CH2CCH2 adsorbed on Co(0001) was studied in rev-vdW-DF2 (remark: the program warned about an electronic state), where its nearest surface Co distance from adsorbate C equals 1.91 Å, its longest C-H bond length in the adsorbate equals 1.13 Å and its longest intra-adsorbate C-C bond length equals 1.45 Å.
CH2NCH/CoAl(110) with mixed Al/Co termination was studied in rev-vdW-DF2, where its nearest surface Co distance from adsorbate C equals 1.85 Å, its nearest surface Al distance from adsorbate C equals 2.39 Å, its nearest surface Co distance from adsorbate N equals 1.95 Å, its nearest surface Al distance from adsorbate N equals 1.99 Å, its longest C-H bond length in the adsorbate equals 1.11 Å and its longest C-N bond length in the adsorbate equals 1.41 Å.